Computed values

Within r²SCAN on HSE06 geometries, a Sc atom occupying a Mg lattice site complexed with a B atom occupying a Mg lattice site in Mg1 O1 (charge -1, spin 1/2, about Cs symmetry, nucleus: Sc with 6 O at 2.05 to 2.41 Å and 1 B at 2.38 Å, part of the defect, 2.38 Å from the atom with the most spin) is found to have a net spin on the atom (in its Voronoi cell) of 0.137 electrons.